Calculated properties

Q: What does PBEsol on HSE06 geometries give for Ge at the Si position neighboring an O vacancy in α-quartz silicon(IV) oxide (charge +1, spin 1/2, about C1 symmetry, nucleus: Si with 4 O at 1.58 to 1.81 Å, part of the defect, 4.37 Å from the atom with the most spin) (remark: this charge is never the stable one; the isotropic part lacks core polarization)?
A: The Fermi-contact hyperfine coupling a for silicon-29 is -0.02 MHz and the anisotropic part b of the silicon-29 hyperfine interaction (where A∥ = a + 2b) is -0.26 MHz.

Q: What does r2SCAN+rVV10 give for TiCl4 on the TiN(111) surface passivated by 1 ML of oxygen in the next nitrogen lattice sites, a third of it O-H groups and the rest bare O (non-dissociative adsorption, θ = 1.08 nm⁻²) (remark: an idealized termination)?
A: The Bader net charge on the adsorbed molecule or its fragments is -0.18 e and the work function change upon adsorption is 2.11 eV.

Q: What does LAK on r2SCAN geometries give for an O atom (bonded to 2 Ga and 1 Zn; to 1 In, 1 Ga and 1 Zn without the defect; 3.00 Å from the defect) at interstitial H (charge -1; as a hydroxyl; nearest metals Zn at 2.6 Å, In at 2.7 Å, In at 2.7 Å, Ga at 3.0 Å and Ga at 3.3 Å) in amorphous InGaZnO4 of low density (5.24 g/cm³) (remark: such values missed their lab check; a learned potential made the glass; metals trap two of the electrons, and in HSE06 such forms are almost never as stable as charge +1; includes a lasting rearrangement of the glass)?
A: The NQCC C_Q for ¹⁷O is 5.92 MHz.

Q: What does harmonic transition-state theory on RPBE//rev-vdW-DF2 give for SiH3OH* dissociation into SiH3* and OH* on W(110) (remark: it probably has a faster way to split)?
A: The 200 °C forward rate constant, log10(k/s⁻¹) is 5.5, the 300 °C forward rate constant, log10(k/s⁻¹) is 6.7, the 400 °C forward rate constant, log10(k/s⁻¹) is 7.6, the log10 of the reverse rate constant in s⁻¹ at 300 °C, per site at unit coverages is 7.9 and the log10 of the reactive uptake coefficient per gas-surface collision at T = 300 °C is 0.0.

Task: estimate the CCSD(T)//ωB97X-D3(BJ) result for dissociative attachment (e + RhI → Rh + I⁻, gas phase) (remark: not checked against measurements; a ground state's spin is unsure; an atom's spin-orbit lowering may be too small).
Answer: minimum energy thermochemically required for the reaction at 0 K -0.36 eV

Task: estimate the DFT (r2SCAN) result for an In atom (neighbours O at 2.10, 2.19, 2.28, 2.32 and 2.42 Å; H at 1.77 Å; nearest metal Ga at 3.10 Å; 1.77 Å from the defect) at interstitial H (charge -1; as H on metal; nearest metals In at 1.8 Å, In at 2.2 Å, Zn at 2.4 Å, In at 2.5 Å and In at 3.1 Å) in non-crystalline In–Ga–Zn oxide with [In]:[Ga]:[Zn] = 4:2:3 (remark: not checked against measurements; a learned potential made the glass; usually not the lowest form at this charge; without the cell's charged background, about 0.2 eV higher per unit of positive charge; with the core hole its sign may differ).
Answer: initial-state In 1s core-level binding energy shift relative to the In average in the defect-free film 0.45 eV and initial-state chemical shift of the In 1s XPS binding energy from the same atom's defect-free value -0.25 eV

Q: What does r2SCAN+rVV10 give for the Ruddlesden-Popper form of Sr2TiO4 ((001) film at -3% biaxial strain, space group Cmce) (remark: not checked against measurements)?
A: The elastic strain energy relative to the stress-free state is 168.1 meV per formula unit and the average in-plane stress (tensile positive) is -9.1 GPa.

Task: estimate the transition-state theory on rev-vdW-DF2//r2SCAN+rVV10 result for the reaction SiH3(NiPr2) → SiH2(NiPr2)* + H* (SiH3(NiPr2) = (diisopropylamino)silane) at a full inhibitor layer of aniline (bound by aniline → C6H6N* + ½ H2; 2.6 per nm²), less one molecule per cell, on pristine Mo(110) (1.54 nm² supercell, gas pressure 10 Pa) (remark: not checked against measurements; from a constrained structure, not a true saddle; the true top may be higher; with estimated vibrations).
Answer: Arrhenius activation energy for reaction from the adsorbed state (250 °C) 0.25 eV, base-10 logarithm of the unimolecular rate constant from the adsorbed state in s⁻¹ at 250 °C 10.6 and lg of the reactive collision probability at the surface at 250 °C 0.0

Q: What does DFT (r2SCAN) give for a Zn atom (neighbours O at 2.02, 2.06, 2.06, 2.11 and 2.12 Å; nearest metal Zn at 2.81 Å) in amorphous In-Ga-Zn oxide (In:Ga:Zn = 5:1:6) (defect-free, quenched sample 3) (remark: not checked against measurements; a learned potential made the glass)?
A: The initial-state Zn 1s core-level binding energy shift relative to the Zn average in the defect-free film is -0.15 eV.

Q: What does r2SCAN + T-matrix and Boltzmann transport give for Li on Zn's site in wurtzite ZnO (P63mc) (charge -1, no free-carrier scattering, 1e20 defects/cm³, averaged over directions) (remark: this method missed its lab check on dopants that give free carriers; the defect's scattering is probably a little low)?
A: The LTC at room temperature with the defect modelled solely by changes in interatomic force constants is 42.6 W/mK.

Task: estimate the LAK on r2SCAN geometries result for an In atom (bonded to 5 O at 2.03 to 2.20 Å) in amorphous In2O3 (no defects, quench #4) (remark: such values missed their lab check, which had only other elements; a learned potential made the glass).
Answer: C_Q (e²qQ/h) of ¹¹⁵In 152 MHz

Q: What does DFT (r2SCAN) give for ZnO (space group P6_3mc) doped with 5.9×10²⁰ cm⁻³ of Se replacing 1.39% of the O atoms (periodic neutral impurities, r2SCAN lattice of the undoped host, spin-orbit coupling neglected) (remark: not checked against measurements)?
A: The rms electron–impurity matrix element times supercell volume at momentum transfer 0.40 Å⁻¹, 0.54 eV from the band edge is 46 eV Å³.

Q: What does B3LYP-D4/C-PCM give for the second transition state of Ge-Si bond rupture in the wet etching of SiGe by aqueous HF2⁻ (cluster model Ge(GeH3)2(OH)-SiH3) (3 further explicit waters, etchant at 1 mol/L, direct path with no adduct; at this point: H transfer)?
A: The interatomic distance r(Ge-Si) for the bond to the departing group is 4.008 angstrom and the imaginary frequency (absolute value) is 362 1/cm.

Q: What does DFT (LDA) give for rock-salt-structured MgO with Mg-site Be substitution (4 in 16 f.u.) (one special quasirandom structure, (001) film biaxially strained by -1%, space group P1, pseudocubic a ≤ b) (remark: not checked against measurements)?
A: The length of lattice vector a is 4.072 angstrom, the b lattice parameter is 4.074 angstrom, the c-axis lattice constant is 4.172 angstrom, the V/f.u. is 17.29 Å3 and the largest deviation of α, β or γ from 90° is 1.3 °.

Task: estimate the B2GP-PLYP-D3(BJ)//ωB97X-D3(BJ) result for the gas-phase dissociative electron attachment e⁻ + HfCp2(OH)2 → HfCp2(OH)⁻ + OH (remark: not checked against measurements).
Answer: minimum energy thermochemically required for the reaction at 0 K 4.79 eV

Q: What does scalar-relativistic PBE0 give for the lithium–krypton neutral-atom pair in isolation (lowest state found, referenced to the free atoms) (remark: not checked against measurements)?
A: The E_int at R = 0.35 Å is 677.2 eV, the E_int at R = 0.4 Å is 500.7 eV, the E_int at R = 0.45 Å is 373.5 eV, the E_int at R = 0.5 Å is 280.8 eV, the E_int at R = 0.6 Å is 165.3 eV and the E_int at R = 0.7 Å is 104.0 eV.

Task: estimate the HSE06 (relaxed in HSE06) result for an interstitially incorporated O2 molecule in amorphous indium-zinc oxide (In:Zn molar ratio of 1:2) (remark: a learned potential made the glass; not checked against measurements, and a related check on crystals missed).
Answer: standard deviation over sites beside voids of the effective correlation energy U 0.44 eV

Q: What does optB88-vdW//rev-vdW-DF2 give for the (111) surface plane of RhSi (rhodium monosilicide) (Pnma) (outer planes as cut: Rh/Si2/Rh/Si at depths of 0.0/0.1/0.3/0.4 Å, axes: 5.6 × 3.1 × 6.4 Å) (remark: not checked against measurements)?
A: The surface energy γ is 2.10 J/m².

Q: What does rev-vdW-DF2 give for CHCHCHCHC adsorbed on Ru(0001) (remark: this method missed its lab check)?
A: The reaction energy of formation from gaseous CH4 and gaseous H2 is 3.59 eV.

Task: estimate the RPBE//rev-vdW-DF2 result for SiF2CH3(a) → SiFCH3(a) + F(a) on NiSi(111)-Ni/Si (remark: not checked against measurements).
Answer: ΔE_rxn (species adsorbed separately) -0.29 eV

Task: estimate the ωB97M-V/SMD//B3LYP-D4 with 12 explicit outer waters result for the aqueous half-reaction [Cu(CN)(H2O)4]⁺ + e⁻ ⇌ [Cu(CN)(H2O)3] + H2O (ligand, in any protonation state: cyanide) (remark: the method's mean absolute error on like measurements is 0.19 V).
Answer: standard reduction potential E° versus the standard hydrogen electrode 0.37 V

Q: What does r2SCAN + Landauer transport give for Ru_Al at the 35.4° Σ27 (1 -4 1)/(-11 -4 5) asymmetric GB in RuAl (CsCl structure) (minimum-energy configuration among those tested, 3.53 antisite atoms/nm²) (remark: this method missed its lab check on pure metals' clean boundaries; includes any change in the boundary's own structure; without spin, though a magnetic state lies lower)?
A: The added area-specific resistance vs. the undoped boundary is 0.115 fΩ m².

Task: estimate the r2SCAN+rVV10 result for polar orthorhombic (Pca21) Hf0.5Zr0.5O2 with Nd on 12.5% of the cation sites and compensating vacancies on 3.12% of the O sites (stress-free, one quasi-random Hf14Zr14Nd4O62 cell) (remark: not checked against measurements).
Answer: VRH bulk modulus 199 GPa and isotropic aggregate shear modulus, (GV + GR)/2 87 GPa

Q: What does HISS give for N-doped amorphous In-Zn-O (one N_O, In:Zn = 1:3) (O site whose first shell was Zn (1.95, 2.00, 2.03 Å) and In (2.05 Å), electron chemical potential at the CBM, atomic chemical potentials set by ½N2 and ½O2) (remark: a learned potential made the glass; not checked against measurements, and a related check on crystals missed; a single hole may be bound too weakly; one site in one model)?
A: The formation energy of the defect in the 0 charge state is 5.07 eV.